r2SCAN+rVV10 run on monoclinic ordered CaSnTe1.5Se0.5 (P2_1/m, monoclinic) finished: bulk modulus B_0 = 46 GPa
r²SCAN run on monoclinic Y17Bi3HF59 (Pm, monoclinic) finished: bulk modulus B_0 = 106 GPa